Simulation summary

The (001) surface of orthorhombic PtSi (Pnma) (14.9 Å film) was studied in PET-OMat-S (machine-learned potential), where its surface formation energy equals 1.38 J/m2.
Within DFT-r2SCAN, a neutral Hf vacancy in Zn2HfSnO6 (R3) (40-atom cell) is found to have a total magnetic moment per cell of 4 Bohr magnetons and a largest on-site spin moment of 0.488 Bohr magnetons.
Within PBE+D3, CdHg<sub>3</sub>Te<sub>4</sub> (P-43m, #215) is found to have a bulk elastic modulus of 39 GPa.
Ti<sub>3</sub>Mo<sub>3</sub>C<sub>4</sub>Si<sub>2</sub> (P3m1, #156) was studied in DFT-PBEsol, where its enthalpy of formation equals -0.55 eV per atom.
The (111) face of CoAl<sub>3</sub> (Pm-3m, #221) (8.7 Å film) was studied in DFT-PBEsol, where its work function φ equals 4.34 eV.
P on the C site (P<sub>C</sub>) (site 2 of 2) in 4H-SiC (P6<sub>3</sub>mc, #186) (under -1% of biaxial strain in the (0001) plane, 1 in 16) was studied in MACE-MPA-0 (machine-learned potential), where its substitution energy E<sub>sub</sub> equals 2.67 eV.
The (001) face of PdNi (C2/m, #12) (17.3 Å film) was studied in DFT-PBEsol, where its magnetic moment equals 0.53 Bohr magnetons per atom.
A (100) film of Mg<sub>5</sub>ZnO<sub>6</sub> (about 13 Å thick) was studied in DFT-PBEsol, where its calculated minimum direct band gap equals 3.362 eV.
Within DFT-PBEsol, the (110) face of vacancy-ordered double perovskite Cs<sub>2</sub>WCl<sub>6</sub> (14.3 Å film) is found to have a work function φ of 4.22 eV.
GeSi<sub>3</sub>O<sub>8</sub> (P2/m, #10) was studied in DFT-PBE, where its a equals 4.293 angstrom, its cell length b equals 2.744 angstrom and its lattice parameter c equals 8.612 angstrom.
Nb2P2SeS (Imm2) was studied in DFT-r2SCAN (remark: doubtful: it includes the strain energy of another functional's geometry), where its excess enthalpy over a mechanical mixture of Immm NbPSe and Immm NbPS equals 12.44 meV per atom.
K2AlInTe4 (I-42m) was studied in DFT-PBEsol, where its ε<sub>s</sub> equals 11.0.
Within DFT-PBE, a neutral P vacancy (V<sub>P</sub>) (site 2 of 5) in a sheet of Ge<sub>5</sub>SiAsP<sub>5</sub> (36-atom cell) (remark: doubtful) is found to have a work function φ of 4.99 eV.
A (110) film of Nb (about 12 Å thick, with Fe for the outermost Nb) was studied in WC, where its magnetic moment equals 0.92 Bohr magnetons per atom.
Within optB88-vdW, a sheet of ScInSe<sub>3</sub> (P3m1, #156) (1 layer) (remark: doubtful) is found to have an ionisation energy of 4.97 eV.
Within DFT-PBE, the (100) surface of AuInAsCl (Pmn21) (8.1 Å film) is found to have an ionisation energy of 5.52 eV.
The (110) face of Hf<sub>3</sub>TiC<sub>2</sub>N<sub>2</sub> (P4mm, #99) (6.8 Å film) was studied in DFT-PBE, where its work function φ equals 3.03 eV.
Within DFT (LDA), the (11-20) face of RuNiAl<sub>4</sub> (R-3m, #166) (4.0 Å film) is found to have an electronic density of states near the Fermi level (within about 0.2 eV) of 0.712 states/eV per atom.
The (100) face of Sc<sub>3</sub>RuC<sub>4</sub> (Immm, #71) (6.6 Å film) was studied in DFT-r2SCAN, where its work function φ equals 3.52 eV.
Sc3AlO6 (R3) was studied in rigid-ion Morse (force field), where its bulk elastic modulus equals 220 GPa.
Within PBE+D3(BJ), NbWSeS3 (Cm) is found to have a V/N of 18.5 Å³/atom.
SrCaIr<sub>2</sub>O<sub>6</sub> (Amm2, #38) was studied in SevenNet-l3i5 (machine-learned potential), where its V/N equals 12.2 Å³/atom.
A sheet of 6R-PbI<sub>2</sub> (3 layers) was studied in PBE+D3(BJ), where its cleaving energy equals 0.20 J/m2.
Within DFT (LDA), neutral antisite Zn on the Al sublattice (Zn<sub>Al</sub>) in ZnGaAlO<sub>4</sub> (Imma, #74) (28-atom cell) (remark: doubtful: the moment doesn't fit the electron count, so bands are partly filled on this k-mesh) is found to have a total magnetic moment per cell of 0.737 Bohr magnetons and a largest on-site spin moment of 0.104 Bohr magnetons.
Within DFT-PBE, the (11-20) face of MoP (P-6m2, #187) (11.2 Å film) (remark: doubtful: it includes the strain energy of another functional's geometry) is found to have a surface formation energy of 2.41 J/m2.
Within DFT-PBE, WMoN<sub>2</sub> (P6<sub>3</sub>/mmc, #194) is found to have an electronic density of states near the Fermi level (within about 0.4 eV) of 0.363 states/eV per atom.
Within r2SCAN+rVV10, a sheet of r-BN (R3m, #160) (4 layers) (remark: doubtful) is found to have an ionisation energy of 5.73 eV.
Within DFT-r2SCAN, Ag on the Ir site (Ag<sub>Ir</sub>) (site 2 of 2) in VIr<sub>3</sub> (I4/mmm, #139) (1 in 24) is found to have an a of 3.831 angstrom, a lattice parameter c of 7.607 angstrom, a mean dopant–neighbour distance over the 12 closest atoms of 2.764 angstrom and a relative change in volume per atom of 0.721 %.
Within DFT-PBEsol, Cd on the Ag site (Cd<sub>Ag</sub>) in cubic Cs<sub>2</sub>AgBiBr<sub>6</sub> (1 in 4) (remark: doubtful: the moment doesn't fit the electron count, so bands are partly filled on this k-mesh) is found to have a total magnetic moment per cell of 0.621 Bohr magnetons and a largest on-site spin moment of 0.060 Bohr magnetons.
chalcopyrite CdSiAs2 (I-42d) was studied in DFT-PBEsol, where its V/N equals 23.7 Å³/atom.
A neutral Cu vacancy (V<sub>Cu</sub>) in Ba<sub>2</sub>CuHgS<sub>4</sub> (P4/mmm, #123) (32-atom cell) was studied in DFT-r2SCAN, where its average outward displacement of the defect's nearest neighbors equals 0.088 angstrom and its max. displacement of host atoms equals 0.088 angstrom.
Within DFT-PBE, the (110) face of CoNiAl<sub>2</sub> (P4/mmm, #123) (8.2 Å film) is found to have a magnetic moment of 0.05 Bohr magnetons per atom.